DFT results

According to PBEsol, LiTlGeF6 (P312, no. 149) has a volume per atom of 15.5 Å³/atom.
At the LDA level, Ba2ZnCu (P4/mmm, no. 123) shows a volume per atom of 29.0 Å³/atom.